Simulation summary

We ran RPBE on r²SCAN geometries on beryllium in place of an tantalum atom in amorphous Ta$_{75}$Si$_{25}$ (average over sites) (remark: not checked against measurements; a learned potential made the glass; sites were chosen for an easy hop of the host's atom) and found that its E$_b$(solute–V_Ta), neighbouring pair, positive for attraction is -0.03 eV, its vacancy exchange barrier with a neighboring Ta vacancy is 0.51 eV and its vacancy-hop activation energy relative to Ta self-diffusion (migration barrier difference minus binding energy) is 0.08 eV.